{"compound": "BaIrF6", "space_group": "R-3m", "method": "AM05", "ΔEf [eV atom⁻¹]": -2.37}
{"compound": "AlP", "space_group": "No. 136", "measured": "AlP (cubic, F-43m): electronic permittivity = 7.4; AlP (zincblende, F-43m): refractive index = 3 (at 500 nm)", "method": "r2SCAN+D3(BJ)-ATM", "minimum optical phonon frequency ω_min at the Γ point (imaginary modes negative) [1/cm]": 45.85, "average ε∞": 7.102, "directionally averaged long-wavelength refractive index": 2.665, "optical anisotropy Δn (ne − no)": -0.043}
{"compound": "Ti2C", "space_group": "P-3m1", "method": "HSE06", "remark": "doubtful", "mean Fermi velocity ⟨vF⟩ [10⁵ m/s]": 3.959}
{"compound": "Al3N2As", "space_group": "P3m1", "method": "rev-vdW-DF2", "cell volume per atom [Å^3/atom]": 13.9}